DFT results

Mo2SSe3, sheet, +4% uniaxial strain along a shortest lattice vector, other dimensions held / SevenNet-0 (machine-learned potential) / strain energy E<sub>s</sub> 13.44 meV atom⁻¹ / σ<sub>2D</sub> (uniaxial, tensile positive) 3.357 N/m